ordered LaCl1.5Br1.5 in Pm, under +1.8% shear between [010] and [001] by PBEsol (remark: doubtful) -> directional harmonic mean hole mass ⟨1/mh*⟩⁻¹ 0.874 mₑ